ReSSe (P-3m1), sheet, 4 layers
functional: r2SCAN+rVV10
density of states within about 0.2 eV of the Fermi level: 0.616 states/eV per atom

Ag<sub>3</sub>Sn, (100) surface slab, about 7 Å thick
functional: DFT-PBEsol
density of states within about 0.2 eV of the Fermi level: 0.324 states/eV per atom

Fe2PtNi (Pmmm), (110) surface, 8.5 Å film
functional: WC
density of states within about 0.2 eV of the Fermi level: 0.873 states/eV per atom
spin polarisation near the Fermi level: -55.84 %
largest spin moment on one atom: 2.855 μB

LiPt, (11-20) surface slab, about 8 Å thick
functional: DFT-PBEsol
density of states within about 0.2 eV of the Fermi level: 0.536 states/eV per atom

1T-Se<sub>2</sub>Ti, atomically thin sheet, 1 layer
functional: rev-vdW-DF2
density of states within about 0.2 eV of the Fermi level: 0.334 states/eV per atom

tetragonal Pd<sub>2</sub>Pt (I4/mmm)
functional: DFT-PBE
density of states within about 0.2 eV of the Fermi level: 2.091 states/eV per atom
mean Fermi velocity: 2.863 10⁵ m/s

rhombohedral AgAuSSe (R3m)
functional: DFT-PBEsol
density of states within about 0.2 eV of the Fermi level: 0.764 states/eV per atom
mean Fermi velocity: 4.906 10⁵ m/s

TiP-type ZrAs (P63/mmc), (11-20) surface, 5.7 Å film
functional: DFT (LDA)
density of states within about 0.2 eV of the Fermi level: 0.517 states/eV per atom

ZrWTi2C4 (R-3m), (11-20) surface, 7.8 Å film
functional: r2SCAN+rVV10
density of states within about 0.2 eV of the Fermi level: 0.302 states/eV per atom

3R-TaS2 (R3m), sheet, 5 layers
functional: PBE+D3(BJ)
density of states within about 0.2 eV of the Fermi level: 0.734 states/eV per atom

BCr, (001) surface slab, about 9 Å thick, with Mo for the outermost Cr
functional: DFT (r2SCAN)
density of states within about 0.2 eV of the Fermi level: 0.686 states/eV per atom

LiAg2 (P-3m1), (0001) surface, 6.8 Å film
functional: rSCAN
density of states within about 0.2 eV of the Fermi level: 0.301 states/eV per atom

orthorhombic N<sub>2</sub>NbTa (Imm2), (100) surface, 5.9 Å film
functional: DFT-PBE
density of states within about 0.2 eV of the Fermi level: 0.628 states/eV per atom

AlB2-type NbB2 (P6/mmm), (10-11) surface, 12.5 Å film
functional: DFT (r2SCAN)
density of states within about 0.2 eV of the Fermi level: 0.253 states/eV per atom

TiWNi4 (C2/m), (100) surface, 15.7 Å film
functional: DFT-PBE
density of states within about 0.2 eV of the Fermi level: 0.861 states/eV per atom

tetragonal FeSe (P4/nmm)
functional: DFT (LDA)
remark: doubtful
density of states within about 0.2 eV of the Fermi level: 0.755 states/eV per atom
mean Fermi velocity: 2.546 10⁵ m/s

hexagonal C<sub>3</sub>Ga<sub>2</sub>InTl<sub>3</sub> (P-62m)
functional: DFT-PBEsol
density of states within about 0.2 eV of the Fermi level: 0.251 states/eV per atom

anti-NiAs-type NNb, (10-10) surface, 7.7 Å film
functional: DFT-PBE
density of states within about 0.2 eV of the Fermi level: 0.463 states/eV per atom

Bi, (0001) surface slab, about 8 Å thick, with In for the outermost Bi
functional: DFT-PBEsol
remark: doubtful
density of states within about 0.2 eV of the Fermi level: 0.397 states/eV per atom

monoclinic Al<sub>5</sub>In<sub>2</sub> (C2/m), (100) surface, 4.5 Å film
functional: DFT (LDA)
remark: doubtful
density of states within about 0.2 eV of the Fermi level: 0.550 states/eV per atom

Ni, (0001) surface slab, about 10 Å thick, with Co for the outermost Ni
functional: DFT (r2SCAN)
density of states within about 0.2 eV of the Fermi level: 1.234 states/eV per atom
spin polarisation near the Fermi level: -77.12 %
largest spin moment on one atom: 1.957 μB

orthorhombic Ge<sub>4</sub>NbTi (F222), (110) surface, 6.6 Å film
functional: DFT-PBEsol
density of states within about 0.2 eV of the Fermi level: 0.530 states/eV per atom

orthorhombic Ge<sub>2</sub>NiPt (Pmc2<sub>1</sub>), (010) surface, 6.0 Å film
functional: DFT-PBEsol
density of states within about 0.2 eV of the Fermi level: 0.622 states/eV per atom

Si<sub>2</sub>TaTi, (100) surface slab, about 7 Å thick (on the ordered crystal's own axes), with V for the outermost Ti
functional: DFT-PBE
density of states within about 0.2 eV of the Fermi level: 0.812 states/eV per atom
spin polarisation near the Fermi level: 1.76 %

tetragonal Pd<sub>4</sub>Se (P-42<sub>1</sub>c), (001) surface, 11.3 Å film
functional: DFT-PBEsol
density of states within about 0.2 eV of the Fermi level: 0.634 states/eV per atom

rhombohedral NiRu (R-3m), (10-10) surface, 3.8 Å film
functional: PW91
density of states within about 0.2 eV of the Fermi level: 2.147 states/eV per atom

tetragonal NbO<sub>4</sub>Ti (I-4m2)
functional: DFT-PBEsol
density of states within about 0.2 eV of the Fermi level: 0.583 states/eV per atom
spin polarisation near the Fermi level: 52.23 %
largest spin moment on one atom: 0.290 μB

tetragonal AlMoW (I4mm), (100) surface, 6.5 Å film
functional: DFT (r2SCAN)
density of states within about 0.2 eV of the Fermi level: 0.625 states/eV per atom

orthorhombic CoFe<sub>2</sub>Ni (Cmcm), (001) surface, 4.1 Å film
functional: DFT (LDA)
density of states within about 0.2 eV of the Fermi level: 1.004 states/eV per atom
spin polarisation near the Fermi level: -62.14 %
largest spin moment on one atom: 2.800 μB

HfTiCSi (Pmc21)
functional: DFT (LDA)
density of states within about 0.2 eV of the Fermi level: 0.328 states/eV per atom

trigonal PdPtTe<sub>2</sub> (P-3m1), (11-20) surface, 10.5 Å film
functional: DFT-PBE
density of states within about 0.2 eV of the Fermi level: 0.587 states/eV per atom

rock-salt GdS, (110) surface, 9.8 Å film
functional: DFT (r2SCAN)
remark: not the ground state; doubtful
density of states within about 0.2 eV of the Fermi level: 0.520 states/eV per atom
spin polarisation near the Fermi level: 16.87 %